Ag5Zn2Al (space group Pbam)
functional: r2SCAN
absorption of a small sphere in water (400 to 700 nm): 18 μm²/μm³
absorption of a small sphere in water (700 to 1350 nm): 2.3 μm²/μm³

CaAg2Au4 (space group I4/mmm)
functional: r2SCAN
states at Fermi level with spin-orbit coupling: 0.35 per eV per atom

Na2Tb2ZrSe6 (space group C2/m)
functional: r2SCAN+rVV10
formation energy: -1.9 eV/atom

BaPtZn3 (space group Pm-3m)
functional: r2SCAN
remark: metallic, and in good metals electrons carry most of the heat
bulk over shear modulus: 2.46
longitudinal sound speed: 3.83 km/s
transverse sound speed: 1.97 km/s
mean sound speed: 2.20 km/s
Debye temperature: 229 K
minimum lattice thermal conductivity: 0.53 W/(m K)

C17H26N2O9 (space group P1)
functional: r2SCAN+rVV10
electrons per atom (filled shells, C 2p): 2.6
band centre from the valence band top (filled shells, C 2p): -5.33 eV
electrons per atom (filled shells, H 1s): 0.6
band centre from the valence band top (filled shells, H 1s): -5.21 eV
electrons per atom (filled shells, O 2p): 4.5
band centre from the valence band top (filled shells, O 2p): -3.86 eV

MgAl8 (space group I4/mmm)
functional: r2SCAN
electrons per atom (filled shells, Al 3p): 2.2
band centre from the Fermi level (filled shells, Al 3p): -4.27 eV

Na2HfTe3O12 (space group R-3m)
functional: r2SCAN
mean Bader charge (Na): 0.93 e
mean Bader charge (Hf): 2.78 e
mean Bader charge (Te): 3.52 e
mean Bader charge (O): -1.27 e

RbCuCoCl4 (space group P2_1/m)
functional: r2SCAN+U+rVV10
distance to the next valence band of its spin: 0.04 eV

RbLiReCl6 (space group P-31c)
functional: r2SCAN+rVV10
Curie Weiss temperature: -19 K

C7H16N2O4 (space group P2_1)
functional: r2SCAN+rVV10
electron mass (along b): 2.6 m_e
electron mass (at 4° from the normal to the bc plane): 8.0 m_e
electron mass (at 4° from c): 20 m_e

Sr2Rh4Sn3Ge (space group P-4m2)
functional: r2SCAN
shear modulus: 30.4 GPa
Young's modulus: 82.9 GPa
Poisson ratio: 0.36
density: 7.87 g/cm³
hydrostatic bulk modulus: 102 GPa
universal anisotropy index: 0.15

Sc5InGa6 (space group Immm)
functional: r2SCAN
formation energy: -0.5 eV/atom